BaPd2Zn (R-3m); r2SCAN; mean Bader charge on barium atoms 1.24 e; mean Bader charge on palladium atoms -0.70 e; mean Bader charge on zinc atoms 0.16 e
Pd5CuAs (P4/mmm); r2SCAN; mean Bader charge on palladium atoms -0.11 e; mean Bader charge on copper atoms 0.31 e; mean Bader charge on arsenic atoms 0.26 e
Ti2NbNi (P4/mmm); r2SCAN; mean Bader charge on titanium atoms 1.05 e; mean Bader charge on niobium atoms -0.70 e; mean Bader charge on nickel atoms -1.39 e
TlMnBr4 (P-1); r2SCAN+U+rVV10; mean Bader charge on thallium atoms 0.70 e; mean Bader charge on manganese atoms 1.42 e; mean Bader charge on bromine atoms -0.53 e